Simulation summary

DD-PBE0 predicts that Ba2ZnSi2O7 (space group C2/c) has a calculated largest Eg near the Fermi energy of 7.480 eV and a calculated highest occupied to lowest unoccupied eigenvalue gap of 7.480 eV.